Calculations on Cs3NiCl5 (space group Cmcm) with r²SCAN+U yield an E_form of -1.83 eV per atom.
With DFT (r2SCAN), we obtain for YFePt2 (space group P63/mmc) an E_form of -0.82 eV per atom.
With r²SCAN+rVV10, we obtain for strontium bromoiodide (space group Pnma) an E_form of -2.17 eV per atom.
With DFT (r2SCAN), we obtain for CaIr3Si2 (space group P6/mmm) an E_form of -0.84 eV per atom.
Calculations on NaLiZr2S5 (space group C2/m) with r²SCAN+rVV10 yield an E_form of -1.69 eV per atom.
With DFT (r2SCAN), we obtain for LiB3O5 (space group C2) an E_form of -2.53 eV per atom. Experiment gives Li2B6O10 (Pna21) a formation enthalpy of -1113.7 kcal/mol (polycrystal, 298 K, solution calorimetry).
Calculations on TiCuGeAs (space group P4/nmm) with r²SCAN+rVV10 yield an E_form of -0.48 eV per atom.
With DFT (r2SCAN), we obtain for TlCuMn3S4 (space group Cmme) an E_form of -0.81 eV per atom.
Calculations on Ta5ReRu2Os2 (space group R-3m) (no spin) with DFT (PBE) yield an E_form of -0.30 eV per atom.
With DFT (r2SCAN), we obtain for Hf2TaB6 (space group P63/mmc) an E_form of -0.95 eV per atom.
With DFT (PBE), we obtain for BaBOF3 (space group P21) an E_form of -3.29 eV per atom.
Calculations on La2MgPdO6 (space group R-3) with r²SCAN+rVV10 yield an E_form of -2.77 eV per atom.
With DFT (r2SCAN), we obtain for MnCuSb2 (space group P-3m1) an E_form of -0.07 eV per atom.
Calculations on Li3PrAs2 (space group P-3m1) with DFT (r2SCAN) yield an E_form of -1.15 eV per atom.
Calculations on cobalt(II) pyroarsenate (space group C2/m) with r²SCAN+U yield an E_form of -1.19 eV per atom.
Calculations on MnNi6Ge4Si2 (space group P6/mmm) with DFT (r2SCAN) yield an E_form of -0.29 eV per atom.
Calculations on BaCuSn2 (space group Cmcm) with DFT (PBE) yield an E_form of -0.45 eV per atom.
Calculations on NiMn2NbO6 (space group P1) with DFT (r2SCAN) yield an E_form of -2.15 eV per atom.
With DFT (r2SCAN), we obtain for double perovskite Ba2TmNbO6 an E_form of -3.45 eV per atom.
Calculations on LiSrAlSb2 (space group P2/m) with DFT (PBE) yield an E_form of -0.66 eV per atom.
With r²SCAN+U, we obtain for Li2FeO4 (space group Pmn21) an E_form of -1.37 eV per atom.
Calculations on CsMnCl3 (space group R-3m) with r²SCAN+rVV10 yield an E_form of -2.03 eV per atom. When it is measured, the formation enthalpy is -228.8 kcal/mol (CsMnCl3-I, rhombohedral, 298 K, solution calorimetry).
With DFT (r2SCAN), we obtain for Ti3Ni2Be7 (space group R-3m) an E_form of -0.29 eV per atom.
With r²SCAN+rVV10, we obtain for needle-like SrHfSe3 (space group Pnma) an E_form of -1.88 eV per atom.